Calculated properties

Q: What does WC give for ordered Li3As0.5P0.5 in P-6m2?
A: The bulk modulus K is 36 GPa.

Task: estimate the DFT (PBEsol) result for KH2OCl in Pmma.
Answer: bulk modulus K 18 GPa

Task: estimate the DFT (r2SCAN) result for Ni2AuIn in P4/mmm.
Answer: bulk modulus K 164 GPa

Task: estimate the MACE-MPA-0 (machine-learned potential) result for ordered NbV3Si0.5Ge1.5 in C2.
Answer: bulk modulus K 166 GPa

Q: What does DFT (PBEsol) give for Nb2NiAl3 in R-3m?
A: The bulk modulus K is 168 GPa.

Q: What does DFT (PBEsol) give for TlCuSe in P6_3/mmc (remark: doubtful: differences from other cells or methods may come from unequal k-meshes, smearings or other settings)?
A: The bulk modulus K is 52 GPa.

Q: What does DFT (r2SCAN) give for Mg2Al in C2/c?
A: The bulk modulus K is 51 GPa.

Q: What does MACE-MPA-0 (machine-learned potential) give for HfFe2In in P4/mmm?
A: The bulk modulus K is 126 GPa.

Q: What does MACE-MPA-0 (machine-learned potential) give for ScInTe2 in R-3m?
A: The bulk modulus K is 28 GPa.

Q: What does DFT (PBEsol) give for Ti3Sn in Pm-3m?
A: The bulk modulus K is 124 GPa.

Task: estimate the DFT (PBEsol) result for Mn2Pd3Ni3 in Pmmm.
Answer: bulk modulus K 186 GPa

Q: What does DFT (r2SCAN) give for cristobalite-like GeSe2 in I-42d?
A: The bulk modulus K is 20 GPa.

Q: What does PET-MAD-S 1.6 (machine-learned potential) give for Ba2MgP2 in Cmc2_1?
A: The bulk modulus K is 39 GPa.

Q: What does SevenNet-l3i5 (machine-learned potential) give for SrMnSn3 in Pm-3m (remark: not the ground state)?
A: The bulk modulus K is 50 GPa.

Task: estimate the DFT (r2SCAN) result for Cu2In2SnSb in R3m (keeping the Au2In2SnSb lattice).
Answer: bulk modulus K 34 GPa

Q: What does PET-OMAD-S (machine-learned potential) give for TiAlRu in Pmma?
A: The bulk modulus K is 143 GPa.

Task: estimate the DFT (PBEsol) result for TaNbS5 in P4/nmm.
Answer: bulk modulus K 48 GPa

Task: estimate the PET-OMat-S (machine-learned potential) result for KMn4As3 in P4/mmm (remark: doubtful: it relaxed to a cell whose proportions differ from the given one's by over 8%).
Answer: bulk modulus K 42 GPa

Q: What does MACE-MPA-0 (machine-learned potential) give for Zr3V2C3N2 in I4/mmm?
A: The bulk modulus K is 209 GPa.

Q: What does MACE-MPA-0 (machine-learned potential) give for Ti2Si2O7 in C2/m?
A: The bulk modulus K is 159 GPa.

Task: estimate the DFT (PBEsol) result for Ti2GaAl3 in R-3m.
Answer: bulk modulus K 119 GPa

Q: What does PET-MAD-S 1.6 (machine-learned potential) give for MgSn2Bi2 in R-3m?
A: The bulk modulus K is 40 GPa.

Q: What does DFT (PBEsol) give for Ba2ScAgO4 in P4/mmm?
A: The bulk modulus K is 92 GPa.

Task: estimate the MACE-MPA-0 (machine-learned potential) result for TiNi4Au in F-43m.
Answer: bulk modulus K 196 GPa

Task: estimate the PET-OMat-S (machine-learned potential) result for CoNi2Cu3Al6 in Pm.
Answer: bulk modulus K 139 GPa

Q: What does BLYP give for YPdAl5 in P4/mmm?
A: The bulk modulus K is 71 GPa.

Q: What does DFT (PBEsol) give for LiVSe2 in R3m?
A: The bulk modulus K is 70 GPa.

Q: What does DFT (PBEsol) give for Ag2Se3 in Fdd2?
A: The bulk modulus K is 41 GPa.

Task: estimate the DFT (r2SCAN) result for PtIr2Si2 in P-3m1.
Answer: bulk modulus K 224 GPa

Task: estimate the DFT (PBEsol) result for Ni3Sb in Pm-3m.
Answer: bulk modulus K 191 GPa

Q: What does SevenNet-0 (machine-learned potential) give for Tl2Cu2TiSe4 in C2/m?
A: The bulk modulus K is 21 GPa.

Task: estimate the DFT (PBEsol) result for Ca5Cd4Al in P4/mmm.
Answer: bulk modulus K 36 GPa